{"compound": "SrAg4Ge2", "space_group": "Cmmm, No. 65", "method": "PBEsol", "E_form [eV per atom]": -0.25}
{"compound": "Ba2SrV2O8", "space_group": "R-3m, No. 166", "method": "r²SCAN", "E_form [eV per atom]": -3.16}